When H₂O adsorbed on the Al/Rh-terminated RhAl(110) surface is calculated with RPBE//rev-vdW-DF2 (remark: the same calculation in rev-vdW-DF2 missed its lab check), the adsorption energy E_ads (negative = bound) is -0.17 eV. We ran RPA+rSE@PBEsol//r2SCAN+rVV10 on adsorbed atomic O on clean monoclinic HfO₂(1̄11) (coverage of 0.76 nm⁻²) (remark: not checked against measurements) and found that its adsorption energy (negative if bound) is -2.60 eV. We ran optB88-vdW//rev-vdW-DF2 on CH₂CO adsorbed on the Cu (111) facet (remark: the same calculation in rev-vdW-DF2 missed its lab check) and found that its adsorption energy E_ads (negative = bound) is -0.42 eV and its ΔE_form with CH₄, H₂O and H₂ gases as the energy reference is 3.36 eV. When Y₃WB₇ (Cmcm, no. 63) (structure optimized with r2SCAN, axes chosen so that b > c > a) is calculated with r2SCAN with spin–orbit coupling + Boltzmann transport with a constant relaxation time (remark: the same calculation in r2SCAN missed its lab check on Hall coefficients for a constant mean free path), the ordinary low-field Hall coefficient R_H for B ∥ a at 295 K (negative for electrons) is -27.2 ×10⁻¹⁰ m³/C, the ordinary Hall coefficient R_0 at 295 K in a weak field parallel to b (negative for electron-like carriers) is -73.5 ×10⁻¹⁰ m³/C, the ordinary part of the weak-field Hall coefficient at 295 K for H//c (R_H < 0 if electron-like) is -3.64 ×10⁻¹⁰ m³/C and the direction-averaged initial slope dρ_H/dB of the ordinary Hall resistivity at 295 K (negative if electron-like) is -34.8 ×10⁻¹⁰ m³/C. When indium triphosphide (R3̄m, no. 166) (r2SCAN-relaxed structure) is calculated with DFT-PBEsol, the mean Fermi velocity v_F is 5.49 ×10⁵ m/s. When Pb replacing C in 4H-carborundum (4H, C h-site, charge state 0, defect density 1e20 cm-3, isotropic average) is calculated with HSE06 (partly with r2SCAN force constants) + T-matrix and Boltzmann transport (remark: the same calculation in r2SCAN missed its lab check; from a small supercell, whose images affect the defect strongly), the phonon thermal conductivity at 300 K with mean free paths limited to 20 nm by boundary scattering is 24.5 W/mK, the phonon thermal conductivity at 300 K with mean free paths limited to 100 nm by boundary scattering is 51.0 W/mK and the phonon thermal conductivity at 300 K with mean free paths limited to 1000 nm by boundary scattering is 78.7 W/mK. We ran DD-r2SCAN on a complex of Ga replacing Si and a vacant Si site in zinc-blende Si₀.₅Ge₀.₅ (F4̄3m, no. 216) (alloy with ordered site occupancy, spin-only moment 1 μ_B at charge state 0, 0 μ_B at charge state -1) (remark: the same atoms are lower as another defect; the spin is unsure; may be a broken-symmetry spin state; such values missed their lab check) and found that its reorganisation energy λ for q = 0, starting at the q = -1 equilibrium geometry is 0.04 eV, its Huang–Rhys factor S for relaxation in charge state 0 from the geometry of charge state -1 is 3.7, its effective vibrational energy ħΩ of the charge 0 state along the 0/-1 configuration coordinate is 11 meV, its reorganisation energy λ for q = -1, starting at the q = 0 equilibrium geometry is 0.11 eV, its Huang–Rhys factor S for relaxation in charge state -1 from the geometry of charge state 0 is 8.1 and its effective vibrational energy ħΩ of the charge -1 state along the 0/-1 configuration coordinate is 13 meV. When the unimolecular gas-phase decomposition of CoI(CO)₂ to CoI(CO) + CO is calculated with B2GP-PLYP-D3(BJ)//ωB97X-D3(BJ) (remark: not checked against measurements), the bond dissociation energy D_0 is 0.99 eV. We ran B2GP-PLYP-D3(BJ)//ωB97X-D3(BJ) on gaseous Pd(allyl)F (name: (allyl)fluoropalladium) (remark: not checked against measurements) and found that its vertical IP is 9.37 eV, its IP_ad is 9.03 eV, its vertical electron affinity EA_v is 0.67 eV, its adiabatic electron affinity (AEA) is 1.09 eV and its E(neutral) − E(anion) at the anion's equilibrium geometry is 1.39 eV. We ran HSE06 at r2SCAN's lattice on a complex of B replacing Mg and B replacing Mg in magnesium monoxide (Fm3̄m, no. 225) (charge 0, C2 symmetry, local vibrational mode: the highest of 6, shared by the defect's B and B) (remark: its lab check passed, but had no case like this; the structure may be metastable in r2SCAN) and found that its harmonic frequency ω is 1348 cm⁻¹. We ran PBE0-D3(BJ)//ωB97X-D3(BJ) on dissociative electron ionisation of an isolated RuHF₃ molecule giving neutral RuHF₂, F⁺ and 2 outgoing electrons (remark: not checked against measurements; a ground state's spin is unsure) and found that its thermochemical onset at 0 K is 20.46 eV. We ran r2SCAN on HSE06 geometries on a complex of a substitutional B impurity and a Mn interstitial defect in elemental silicon-I (charge 0, spin 2, about Cs symmetry, nucleus: Si with 1 B at 2.08 Å and 3 Si at 2.39 Å, 4.32 Å from the atom with the most spin) (remark: the isotropic part lacks core polarization) and found that its isotropic hyperfine interaction with the ²⁹Si nucleus is -10.3 MHz and its silicon-29 dipolar hyperfine coupling constant (A∥ − A_iso)/2 is -0.66 MHz.